Formula & Symmetry & Case & Method & Remark & Result \\
\hline
hexagonal Ta$_2$AlC & P6$_3$/mmc & nickel diffusing by the vacancy mechanism, on the Al sublattice, in a pair with one Al vacancy & RPBE on r2SCAN geometries & the same calculation in r2SCAN missed its lab check; a lower path may be missing & E$_a$ for diffusion at constant c$_v$ 0.77 eV \\
an intermediate of the gas-phase protolysis SiH(N(CH3)2)3 + HI → SiHI(N(CH3)2)2 + HN(CH3)2 & - & singlet, whose only reacting bonds are the old Si-N and the new H-N & ωB97X-D3(BJ) & - & entropy relative to the separated reactants at 298 K and 1 bar -141.9 J/(mol K); total Hirshfeld charge of the reactant 1 fragment 0.49 e \\
zinc-blende gallium arsenide & F$\bar{4}$3m & defect pair of a selenium-on-arsenic substitution and a tin-on-gallium substitution, charge 0, atom: Se with 3 Ga at 2.46 Å and 1 Sn at 3.17 Å, part of the defect & HSE06 ΔSCF on r2SCAN geometries & such values missed their lab check, which had only other elements; one k-point can split like atoms by about 0.3 eV & Se 3d core-level shift with respect to Se_As in the +1 charge state -1.21 eV \\
oxidation by aqueous H$_2$SO$_5$ of the Si-Si bond at a (100)-like SiHF-Si edge site of the H-terminated Si10 cage model of silicon & - & 3 additional explicit water molecules, 1 M preassociated etchant, stepwise oxidation & LC-ωPBE-D3(BJ)/SMD//B3LYP-D4 & this method missed its lab check; the change with temperature is unreliable & log10(k$_{Eyring}$/s⁻¹) per bond at 80 °C with 1 mol/L pre-associated etchant -4.4; log10(k$_{Eyring}$/s⁻¹) per bond at 130 °C with 1 mol/L pre-associated etchant -3.5 \\
GaN(10$\bar{1}$0) with all top-layer Ga and N atoms singly terminated by OH and H, respectively & - & etch step *NH + HF(g) → F (on 1 Ga) + *NH-H (HF splitting its H-F bond), A$_{cell}$ = 0.99 nm² & r2SCAN+rVV10 & - & theoretical gap between the highest occupied and lowest unoccupied levels of the thin slab before reaction, including surface states 2.88 eV; theoretical band gap of the thin slab at the transition state, including surface states 2.89 eV; theoretical bandgap of the thin slab with surface states in the adsorbed-product configuration 2.89 eV \\
layered hexagonal GaN co-doped with 16.7 cat% Ca and 16.7 cat% Ti, held flat & - & ε$_{xx}$ = ε$_{yy}$ = +2% referred to the wurtzite phase's (0001) plane, one SQS realization, Ga$_{32}$Ca$_8$Ti$_8$N$_{48}$ & PBEsol & the same calculation in HSE06 missed its lab check & theoretical energy gap (counting any defect levels) 0.97 eV \\
uncoated beta-Ga$_2$O$_3$(010) & - & ordered monolayer of C6H6O (R-OH → RO* + H*, R = phenyl, H* on a surface anion) & rev-vdW-DF2 & this kind of calculation missed its lab check; at one density or more, includes a rearrangement of the surface & packing density with the lowest energy per molecule among 1.46, 2.91 and 4.37 1.46 molecules/nm² \\
Al(C2H5)3 adsorbed on Al-terminated θ-CuAl2(001) precovered with 1.1 iPr-amd per nm² & - & 1.83 nm² cell, iPr-amd: N,N'-diisopropylacetamidinate & r2SCAN+rVV10//rev-vdW-DF2 & the same calculation in rev-vdW-DF2 missed its lab check on clean surfaces; the surface itself rearranges; the layer rearranges into a higher form than its reference, and a lower one may exist & chemisorption or physisorption energy (negative if bound) -1.28 eV \\